Computed values

We ran r2SCAN+U+rVV10 on K₃Mo₂Cl₉ [P6₃/m, hexagonal] and found that its total magnetic moment per atom is 0.00 μB per atom.
We ran r2SCAN+U on Li2Ni5O10 [C2/m] and found that its total magnetic moment per atom is 0.12 μB per atom.